Calculated properties

r2SCAN predicts that the sodium uranium titanium sulfide Na₂UTiS₄ (P2/m) has a magnetic moment of 0.00 Bohr magnetons per atom.
r2SCAN gives the scandium niobium nitride Sc₃NbN₄ (Cmmm) a Bader partial charge averaged over Sc sites of 1.81 e, a Bader partial charge averaged over Nb sites of 2.03 e and a Bader partial charge averaged over N sites of -1.87 e.